First-principles data

Within r²SCAN+rVV10, Sn2TiO6 (P42/mnm) is found to have a density of 6.14 g/cm³, a signed distance to the hull of all other phases (positive above) of 31 meV atom⁻¹ and a cohesive energy of 5.61 eV/atom. Within PBEsol, Zr2ScN (P63/mmc) is found to have a density of 5.62 g/cm³, a signed distance to the hull of all other phases (positive above) of 108 meV atom⁻¹ and a DOS at E_F of 1.10 per eV per atom. Within r2SCAN, ZrHfAs (Pnma) is found to have a density of 9.77 g/cm³, a signed distance to the hull of all other phases (positive above) of 12 meV atom⁻¹, a cohesive energy of 5.97 eV/atom and a DOS at E_F of 0.67 per eV per atom. Within r²SCAN+rVV10, InBi3S6 (P21/m) is found to have a density of 6.33 g/cm³, a signed distance to the hull of all other phases (positive above) of 45 meV atom⁻¹ and a cohesive energy of 3.37 eV/atom. Within r²SCAN+rVV10, tetragonal GeS2 (I-42d) is found to have a density of 3.25 g/cm³, a signed distance to the hull of all other phases (positive above) of -118 meV atom⁻¹ and a cohesive energy of 3.80 eV/atom. Measurements on GeS2 (orthorhombic, Fdd2) find a density of 2.94 g/cm³ (single crystal). Measurements on GeS2 (phase not stated) find a cohesive energy of 3.63 eV per atom (heats of formation). Within r2SCAN, La3RuTl (Pnma) is found to have a density of 7.45 g/cm³, a signed distance to the hull of all other phases (positive above) of 47 meV atom⁻¹, a cohesive energy of 4.45 eV/atom and a DOS at E_F of 0.44 per eV per atom. CuRhSr2 (Amm2) was studied in r2SCAN, where its density equals 5.29 g/cm³, its signed distance to the hull of all other phases (positive above) equals 38 meV atom⁻¹, its cohesive energy equals 3.41 eV/atom and its DOS at E_F equals 0.37 per eV per atom. Ta4SeS (P4/nmm) was studied in rev-vdW-DF2, where its density equals 12.90 g/cm³, its signed distance to the hull of all other phases (positive above) equals 25 meV atom⁻¹ and its DOS at E_F equals 0.61 per eV per atom. SnHgSe (C2/m) was studied in r2SCAN, where its density equals 7.95 g/cm³, its signed distance to the hull of all other phases (positive above) equals 40 meV atom⁻¹, its cohesive energy equals 2.33 eV/atom and its DOS at E_F equals 0.11 per eV per atom. Within r2SCAN, Tm2MgS4 (Fd-3m) is found to have a density of 4.90 g/cm³ and a signed distance to the hull of all other phases (positive above) of -9 meV atom⁻¹. Within r2SCAN, Bi2Pb2La (R-3m) is found to have a density of 8.84 g/cm³, a signed distance to the hull of all other phases (positive above) of 123 meV atom⁻¹, a cohesive energy of 3.23 eV/atom and a DOS at E_F of 0.58 per eV per atom. Pt2BiO4 (I41/a) was studied in r2SCAN, where its density equals 12.34 g/cm³, its signed distance to the hull of all other phases (positive above) equals -13 meV atom⁻¹, its cohesive energy equals 4.44 eV/atom and its DOS at E_F equals 0.31 per eV per atom.